According to HSE06, tetragonal YAlO$_2$S (space group P4mm, #99) has a calculated energy band gap of 4.7 eV.